Computed values

Compound	Space group	System	Method	Maximum distance from Co to its first-shell neighbors [Å]	Strain averaged over the two transverse directions [%]
orthorhombic cobalt nickel boride (CoNi3B2)	Fmm2, #42	uniaxial strain ε = +1% along [001]	DFT-PBEsol	2.674	-0.294
monoclinic CoNi3Ge2Si2	Pm, #6	uniaxial strain ε = -3% along [010]	DFT-PBEsol	2.820	1.355